According to r2SCAN meta-GGA, a Si dangling bond (backed by three C) with As in place of the Si near the interface of SiO2 on the polar faces of 4H-SiC (0.8 Å into the 4H-SiC from interface 1, the Si face, (0001), of 4H-SiC against SiO2) (remark: one site in one model; shallow levels aren't counted) has a trap charge state in equilibrium with EF at Ev of 4H-SiC of 1 e and a thermodynamically stable charge state with the Fermi level at the 4H-SiC CBM of 0.00 e.